First-principles data

With DFT (PBEsol), we obtain for InI3O9 [P6_3] (remark: without LO-TO splitting) a highest zone-center phonon frequency of 811 cm⁻¹.
Calculations on Ca2Ti2MnO8 [C2/m] (biaxially strained by +2% in the (001) plane) with PET-OMat-S (machine-learned potential) yield an energy relative to the unstrained cell of 5.401 meV/atom and a mean in-plane stress, positive in tension of 3.442 GPa.
With revPBE, we obtain for Cd2SeTe [R-3m] a volume of 26.7 Å³ per atom.
With MACE-MPA-0+D3(BJ) (machine-learned potential), we obtain for In4Te2SeS [P3m1] (remark: without LO-TO splitting) a highest zone-center phonon frequency of 239 cm⁻¹.
Calculations on Pb4Zr2Sb2O13 [Imm2] (external pressure of 9 GPa) with DFT (r2SCAN) yield a mean electron effective mass of 0.35 electron masses.
Calculations on InSi2NbO8 [I-4m2] with PET-MAD-S 1.6 (machine-learned potential) yield a lowest optical phonon at the zone centre (negative if imaginary) of 129.1 cm⁻¹.
Calculations on a sheet of CuSnO2 (+1.5% biaxial strain in its plane) with DFT (PBE) (remark: doubtful) yield a work function of 5.27 eV.
With DFT (PBEsol), we obtain for Sr2BN2Br [R-3m] (biaxially strained by -3% in the (0001) plane) (remark: without LO-TO splitting) a highest zone-center phonon frequency of 1750 cm⁻¹.